Within GW (G0W0@r²SCAN), ZnBaAsF [P4/nmm] is found to have a calculated band gap of 1.33 eV.
Within r²SCAN, Y2FeAl4Ge2 [I4/mmm] is found to have a Neel temperature of 257 K and a fastest magnon speed of 160 km/s.
Within r²SCAN, ZnAu₂Ag₂ [C2/c] is found to have a field gradient Vzz (Au) of -4.87 ×10²¹ V/m², a field gradient's asymmetry (Au) of 0.88, a quadrupole coupling size (Au) of 64.4 MHz and a highest NQR line (Au) of 36.1 MHz.
Ga₂HgPbI₈ [C2/m] was studied in r²SCAN+rVV10, where its field gradient Vzz (Hg) equals 3.62 ×10²¹ V/m², its field gradient's asymmetry (Hg) equals 0.24, its quadrupole coupling size (Hg) equals 33.9 MHz and its highest NQR line (Hg) equals 17.1 MHz.